When Ti4Fe3RuAl8 [P-43m] is calculated with AM05, the average electron effective mass is 3.24 m_e. We ran vdW-DF-C09 on HgCaSrP2 [Cmc2_1, No. 36] and found that its average electron effective mass is 0.13 m_e. We ran mBEEF on PbMgS2 [C2/m, No. 12] and found that its average electron effective mass is 0.35 m_e. When TiMg2SiN4 [Pmn2_1, No. 31] is calculated with r²SCAN, the average electron effective mass is 1.50 m_e.